{"formula": "Al4 C2 S1 Se1", "sg": "I-4, No. 82", "case": "Al-site Co (CoAl)", "xc": "hybrid DFT (HSE06)", "transition level above valence band (+1/0) [eV]": 0.25, "transition level below conduction band (+1/0) [eV]": 2.03, "transition level above valence band (0/-1) [eV]": 1.22, "transition level below conduction band (0/-1) [eV]": 1.07}
{"formula": "La4 O12 Zr3", "sg": "P1, No. 1", "case": "Zr on the La site (ZrLa), site 1a at 0.56 0.09 0.26", "xc": "hybrid DFT (HSE06)", "transition level above valence band (+1/0) [eV]": 4.88, "transition level below conduction band (+1/0) [eV]": 0.59, "transition level above valence band (0/-1) [eV]": 4.92, "transition level below conduction band (0/-1) [eV]": 0.56}
{"formula": "NaEu(C2O4)(SO3)·3H2O(001) surface", "sg": "P-1, No. 2", "case": "C-terminated, with OH beneath, from the bulk band edges", "xc": "r²SCAN+rVV10", "electron affinity [eV]": 3.88}
{"formula": "Ce1 Hf7 O16(100) surface", "sg": "P-1, No. 2", "case": "O-terminated, with O and 2 O beneath", "xc": "DFT (r2SCAN)", "surface energy [J/m²]": 1.43}
{"formula": "inverse spinel MgGa2O4", "sg": "Imma, No. 74", "case": "O vacancy defect (VO), site 8i at 0.24 0.25 0.0", "xc": "r²SCAN with HSE06 band edges", "remark": "further charges may be stable", "unpaired electrons (charge +2)": 0.00, "unpaired electrons (charge +1)": 1, "unpaired electrons (charge 0)": 0.00}
{"formula": "Al5 C3 N1(10-10) surface", "sg": "P63mc, No. 186", "case": "Al3CN-terminated, with Al4C4 beneath, from the bulk band edges", "xc": "DFT (r2SCAN)", "electron affinity [eV]": 3.03}
{"formula": "Ag3NiBr8", "sg": "C2/m", "xc": "r²SCAN+U+rVV10", "magnetic moment [μB per atom]": 0.00}
{"formula": "CdSn0.25Si0.75As2", "sg": "I-42d, No. 122", "case": "disordered solid solution", "xc": "hybrid DFT (HSE06)", "computed band gap [eV]": 1.15}
{"formula": "Ga1 N1", "case": "diffusion of the As_{N}-Vac_{N} complex, +1 charge state", "xc": "hybrid DFT (HSE06)", "remark": "this method missed its lab check", "migration barrier (in all three dimensions) [eV]": 4.57}
{"formula": "Ba1 F1 O5 Se1 V1(010) surface", "sg": "Pbca, No. 61", "case": "F-terminated, with Ba beneath, from the bulk band edges", "xc": "hybrid DFT (HSE06)", "ionization energy [eV]": 7.00}
{"formula": "In0.733Y0.267Te", "sg": "Fm-3m, No. 225", "case": "disordered solid solution", "xc": "r²SCAN+rVV10", "formation energy [eV per atom]": -0.75}
{"formula": "h-BN", "case": "Be–N defect pair (BeB–NB)", "xc": "hybrid DFT (HSE06)", "binding energy (positive if they attract) (Fermi level at mid-gap) [eV]": 0.74, "binding energy (positive if they attract) (between neutral defects) [eV]": 2.83}
{"formula": "ordered In0.75Al0.25N", "sg": "Cm, No. 8", "case": "neutral N vacancy defect (VN), site 2a at 0.43 0 0.1, N-rich", "xc": "DFT (r2SCAN)", "formation energy [eV]": 0.62}
{"formula": "Ni4 Ti3 Zn1(10-11) surface", "sg": "R-3m, No. 166", "case": "Zn-terminated, with Ni beneath", "xc": "DFT (r2SCAN)", "work function [eV]": 4.12}
{"formula": "antiperovskite Sc3InN", "sg": "Pm-3m, No. 221", "case": "neutral N vacancy defect (VN), N-rich", "xc": "DFT (r2SCAN)", "formation energy [eV]": 5.30}
{"formula": "Ga0.875Mo0.125N", "sg": "P63mc, No. 186", "case": "disordered solid solution", "xc": "DFT (r2SCAN)", "mean sizes of spin moments in atomic spheres (Mo) [μB]": 0.24}
{"formula": "Cu1 O1 Zr3", "sg": "Cmcm, No. 63", "case": "Si in dilute solid solution", "xc": "DFT (r2SCAN)", "remark": "it replaces Cu", "heat of solution at saturation [eV]": 0.22, "change of volume [Å³ per solute atom]": 0.6}
{"formula": "LiNbO3-type MgTiO3", "sg": "R3c", "case": "(11-20) surface, ending in O over O and O, from the bulk band edges", "xc": "hybrid DFT (HSE06)", "electron affinity [eV]": 2.99}
{"formula": "Au2 O3", "sg": "Fdd2, No. 43", "case": "O-site F (FO), site 8a at 0 0 0.06", "xc": "r²SCAN with HSE06 band edges", "zero phonon line (hole capture at charge 0) [eV]": 1.52, "relaxation energy (hole capture at charge 0) [eV]": 0.16, "mean phonon energy (hole capture at charge 0) [meV]": 46, "lower bound on the Huang Rhys factor (hole capture at charge 0)": 3.5, "classical barrier to nonradiative capture (hole capture at charge 0) [eV]": 2.84, "emission peak if radiative (hole capture at charge 0) [eV]": 1.36}
{"formula": "Mo1 O4 Zn1(001) surface", "sg": "P-1, No. 2", "case": "terminated by 3 O, with Zn beneath, from the bulk band edges", "xc": "DFT (r2SCAN)", "ionization energy [eV]": 8.00}
{"formula": "Cd1 S1 Se1 Zn1(10-12) surface", "sg": "P3m1, No. 156", "case": "terminated by half a layer of Cd, with Se beneath, from the bulk band edges", "xc": "DFT (r2SCAN)", "electron affinity [eV]": 4.23}
{"formula": "Co1 Sc1(110) surface", "sg": "Pm-3m, No. 221", "case": "Co1 Sc1-terminated, with Co1 Sc1 beneath", "xc": "DFT (r2SCAN)", "outer atoms move out from slab middle (Sc) [Å]": 0.01, "outer atoms move out from slab middle (Co) [Å]": -0.12}
{"formula": "Cu3 O4 P1(0001) surface", "sg": "P-3m1, No. 164", "case": "terminated by 3 O, with 3 Cu beneath, from the bulk band edges", "xc": "DFT (r2SCAN)", "electron affinity [eV]": 4.19}
{"formula": "Al3.467Sb0.533C3", "sg": "R-3m, No. 166", "case": "disordered solid solution", "xc": "DFT (r2SCAN)", "remark": "The cell didn't keep the structure that is given, since its atoms moved up to 1.2 Å from their sites, so its values are those of a distorted form", "mixing energy [meV/atom]": 92.8, "interaction parameter [eV per shared site]": 1.405, "density [g/cm³]": 3.65, "volume above Vegard's law [%]": 1.8}